DFT results

We ran PET-OMat-S (machine-learned potential) on Ru2FeNiAl4 in P4mm and found that its formation energy per atom is -0.57 eV/atom. We ran MACE-MPA-0 (machine-learned potential) on tetragonal YBa2Cu3O6 in No. 123 and found that its formation energy per atom is -2.02 eV/atom. We ran HSE06+D3 on monoclinic HfS3 in No. 11 and found that its distance from sulfur to the closest atom in its first coordination shell is 2.056 Å and its longest S bond length in the first coordination shell is 2.695 Å. When monoclinic HfZrS3 in No. 12 is calculated with r²SCAN, the unit-cell edge length a is 6.258 Å, the lattice parameter b is 10.81 Å, the cell length c is 6.314 Å, the density ρ is 6.043 g/cc, the mean NN distance is 2.521 Å and the β angle of the conventional unit cell is 109.7 °. We ran MACE-MPA-0 (machine-learned potential) on monoclinic ZrW2VC4 in No. 12 and found that its volume per atom is 10.7 Å³/atom. We ran MACE-MPA-0 (machine-learned potential) on tetragonal HgZn6Te7 in No. 119 and found that its c44 is 26.72 GPa, its ν_VRH is 0.309, its speed of sound (longitudinal, polycrystalline) is 3.479 km s⁻¹, its shear sound speed (polycrystalline) is 1.827 km s⁻¹ and its θD^el is 194.1 K. We ran PBEsol on tetragonal Au4SnSb in No. 99 and found that its min. optical phonon freq. at Γ (imag. as negative) is 33.83 cm⁻¹. When trigonal ZrPt2Se6 in No. 162 is calculated with r²SCAN+D3(BJ) (remark: doubtful), the hole effective mass (harmonic mean over directions) is 0.635 m_0.